First-principles data

According to r2SCAN meta-GGA, T′-La2CuO4 (I4/mmm) has a surface energy of the lowest termination of the easiest face of 0.89 J/m². At the r2SCAN meta-GGA level, rhombohedral Pd3CdPbS2 (0001) (R-3m) shows a surface energy of 0.36 J/m2. At the r2SCAN meta-GGA level, ScAsSe (Pnma) shows a shear modulus of 51 GPa and a Young's modulus of 128 GPa. According to r2SCAN meta-GGA, hexagonal LaNi3In2 (10-10) (P-62m) has an adsorption energy of whole H2S in r2SCAN of -0.67 eV.